According to binary-encounter-Bethe (BEB) theory on Hartree-Fock orbitals with an ωB97M-V threshold, gaseous BCl2(NHMe) (name: dichloro(methylamino)borane) (remark: not checked against measurements) has a total electron impact ionisation cross-section at 12 eV of 0.218 Å², a total electron impact ionisation cross-section at 15 eV of 1.31 Å², a total electron impact ionisation cross-section at 20 eV of 4.08 Å², a total electron impact ionisation cross-section at 30 eV of 8.21 Å², a total electron impact ionisation cross-section at 50 eV of 11.7 Å² and a total electron impact ionisation cross-section at 70 eV of 12.5 Å².
At the RPBE level, Ta_5 cluster on the clean TaC(100) surface (lowest form found, unreacted with the surface) (remark: the same calculation in r2SCAN+rVV10 missed its lab check) shows an average adatom–adatom binding energy per atom of the cluster, isolated-adatom reference (positive = attractive) of 1.65 eV, an adatom detachment energy (one atom, final state an isolated adatom) of 1.40 eV, an E_form per atom (vs. bulk metal) of 1.34 eV and a binding energy per atom relative to free atoms (positive = bound) of 6.14 eV.
According to r2SCAN+rVV10, a freestanding HfO2 membrane with (101) faces and 6 cation layers, derived from the polar oIII polymorph (Pca2_1) (polar axis c, with 1 × (OH⁻ added on the positive face and H⁺ added on the negative face) per 36 Å² cell) (remark: not checked against measurements) has an average bond length of 2-fold coordinated O at the negative polar surface of 1.97 angstrom, a mean Bader charge on O atoms coordinated to 2 cations on the negatively poled surface of -1.25 e, an average bond length of 3-fold coordinated O at the negative polar surface of 2.14 angstrom, a mean Bader charge on O atoms coordinated to 3 cations on the negatively poled surface of -1.32 e, a mean distance from OH to its 2 neighboring cations at the surface with negative polarization charge of 2.22 angstrom and a Bader charge averaged over OH species bonded to 2 cations at the surface with negative bound charge of -0.70 e.
According to HSE06 on r2SCAN geometries, a Zn atom (bonded to 4 O at 1.87 to 2.34 Å) in amorphous In-Zn mixed oxide with a molar In-to-Zn ratio of 1:1 (defect-free, quenched sample 1) (remark: such values missed their lab check; a learned potential made the glass) has a C_Q (e²qQ/h) of ⁶⁷Zn of 48.1 MHz.
According to HSE, a complex of Si-site C and Si-site Al in β-Si3N4 (charge 0, spin 1/2, about C1 symmetry, nucleus: Si with 4 N at 1.71 to 1.75 Å, 3.32 Å from the atom with the most spin) has a Voronoi spin population of the atom of 0.001 electrons, a s-projected spin magnetization within the atom's PAW sphere of -0.001 electrons, an integrated p spin density inside the atomic PAW sphere of -0.001 electrons and a d contribution to the site's PAW-sphere spin magnetisation of 0.002 electrons.
At the RPBE on rescaled r2SCAN geometries (VASP) level, Sc_Ag at the (111) intrinsic stacking fault in Ag [Fm-3m] (relative to its site in the bulk) (remark: not checked against measurements) shows an E_site at d = 1.2 Å from the fault center (hexagonal layer) of 0.005 eV and a site energy at 3.6 Å from the fault center (cubic stacking) of -0.002 eV.
According to ωB97M-V//r2SCAN+rVV10, the reaction O-H* + Ru(tmm)(CO)3 → O-Ru(CO)3(tmm·H)* (Ru(tmm)(CO)3 = tricarbonyl(trimethylenemethane)ruthenium) at a full inhibitor layer of tris(dimethylamino)(methyl)silane (bound by SiMe(NMe2)3 + H* → SiC5H15N2* + C2H7N; 0.7 per nm²) on methylated amorphous SiO2 as a model for SiOCH, with 2.8 Si–CH3 nm⁻² and 1.4 OH nm⁻² (1.45 nm² cell) (remark: not checked against measurements; one patch of a glass that a learned potential made; the slab may have a lower form) has an apparent activation energy relative to the separated reactants of 1.33 eV, an activation barrier from the adsorbed state of 1.92 eV, a shift of the transition-state energy by the inhibitor, inhibited less uninhibited surface, each at its best site of 0.70 eV and a reaction energy with the products still adsorbed, referenced to the separated reactants of 0.15 eV.
According to PBEsol on rescaled r2SCAN geometries, an unsupported Ø 2.16 nm nanowire with [100] axial orientation, made of Al3Sc [Pm-3m] (88 atoms per repeat, as Al66Sc22, 300 K, current along the wire) (remark: not checked against measurements; the k-mesh may miscount a channel) has a ballistic conductance of 17.3 G₀, a ballistic Landauer conductance per cross-sectional area G/A of 0.367 ×10¹⁵ S/m², an area-normalized ballistic conductance relative to bulk of 0.629 and a conductivity normalised by its bulk value at the same constant τ of 0.350.